HSE06 hybrid DFT gives V_N near the SiO2/GaN(1-100) interface (3.4 Å deep in GaN, measured from interface 2, 4-fold coordinated by Ga) (remark: one site in one model; shallow levels aren't counted) a stable charge state q at EF = EV (GaN) of 3 e and a thermodynamically stable charge state at EF = E_CBM in GaN of -1 e. HISS gives an N vacancy near the interface of Si3N4 on the polar faces of GaN (Si3N4/GaN interface #1 (Ga-polar, (0001)), 5.1 Å on the amorphous Si3N4 side, bonded to 3 Si) (remark: one site in one model; shallow levels aren't counted; includes a wider rearrangement of the stack) a stable charge state q at EF = EV (GaN) of 1 e and a thermodynamically stable charge state at EF = E_CBM in GaN of -1 e. HSE06 hybrid DFT predicts that a Ga vacancy near the interface of Al2O3 on GaN(0001) (6.1 Å into GaN from interface 1, Ga-face GaN (0001) / Al2O3, 4-fold N coordination) (remark: one site in one model; shallow levels aren't counted; the defect moves or rebonds away from this site) has a stable charge state q at EF = EV (GaN) of 4 e and a thermodynamically stable charge state at EF = E_CBM in GaN of -3 e.